* Al1 Pd2 Zr1 [R-3m]: r²SCAN volume-normalized absorption cross section of a small nanosphere in water (400–700 nm) 18 μm²/μm³, volume-normalized absorption cross section of a small nanosphere in water (700–1350 nm) 8.6 μm²/μm³